aluminum antimonate (space group Pnc2, #30) by r2SCAN+rVV10 => enthalpy of formation -2.35 eV per atom
Ga₂CuMg (space group P4/mmm, #123) by r²SCAN => incompressibility 76 GPa
W₃HfCl₁₀ (space group R-3, #148) by r2SCAN+rVV10 => enthalpy of formation -1.35 eV per atom
GaRbH₃ (space group P2₁/c, #14) by r2SCANh => mean atomic volume 18.7 A^3/atom
titanium disulfide (space group Pnma, #62) by r2SCAN+rVV10 => G 35 GPa, Young's modulus E 83 GPa
Ru₃Ni₂La (space group P6/mmm, #191) by r²SCAN => root-mean-square Fermi speed ⟨v_F²⟩^(1/2) 3.70 10⁵ m/s, intraband plasma frequency for a-axis polarisation 5.21 eV, ωp (E ∥ b) 5.21 eV, unscreened plasma frequency along c 4.19 eV
La₃WO₉B (space group P6₃, #173) by HSE06 => calculated energy band gap 4.86 eV
Pd₃Pt₃BBi₂ (space group P-62m, #189) by r²SCAN => enthalpy of formation -0.10 eV per atom
TiThO₄ (space group I4₁/a, #88) by r²SCAN => ρ 7.27 g/cm3, formation energy with respect to competing phases 17 meV atom⁻¹, cohesive energy per atom 7.41 eV per atom
Cu₃NiCa₆Li₂As₆ (30-34) (space group P-62m, #189), spin polarisation off by r2SCAN+rVV10 => E_vac − EF 3.68 eV
ordered W₀.₅Mo₀.₅PN (space group Pmc2₁, #26) by HSE06 => calculated minimum direct energy gap 1.82 eV, calculated electronic band gap Eg with SOC included 1.41 eV, ρ 8.47 g/cm3, formation energy with respect to competing phases 43 meV atom⁻¹
ordered Ge₀.₂₅Si₀.₇₅O₂ (space group P3₂21, #154) by r²SCAN => incompressibility 42 GPa